Computed values

Q: What does HSE06 give for As on Si's site next to vanadium (V, which isn't a vacancy) on Si's site in 4H-SiC (P63mc) (4H polytype, charge 0, spin 1, on the hexagonal site of Si and the quasi-cubic site of Si, about Cs symmetry, nucleus: V with 4 C at 2.01 to 2.07 Å, part of the defect and with the most spin) (remark: transition-metal guests' couplings missed their lab check; the orbital term is left out, and may be large)?
A: The ⁵¹V principal hyperfine parameter A_ii closest to zero is -42.1 MHz, the intermediate-magnitude principal value of the ⁵¹V hyperfine tensor is -85.5 MHz, the A(⁵¹V) principal value (largest in magnitude) is -88.1 MHz and the core-electron contribution to the ⁵¹V Fermi contact coupling is -231 MHz.